First-principles data

H₂O adsorbate on Ir(111)
functional: rev-vdW-DF2
nearest surface Ir distance from adsorbate O: 2.28 Å
d(O–H) in the adsorbate: 0.98 Å